DFT results

r²SCAN ΔSCF on r²SCAN+rVV10 geometries run on O(2×1)/W(110) with threefold-hollow adsorption at θ_O = 0.5, surface W atom (bonded to O and 10 W; 1.2 Å below the surface's top heavy atom; one of 8 alike) (remark: its lab check passed, but had no case like this) finished: EB(W 4f7/2) (EF = 0, calibrated to one experimental line) = 31.50 eV, W 4f7/2 CLS relative to the substrate component = 0.11 eV, W 4f7/2 XPS shift due to initial-state effects, measured from the substrate's own peak = 0.26 eV, W 4f7/2 XPS shift due to final-state effects, measured from the substrate's own peak = -0.15 eV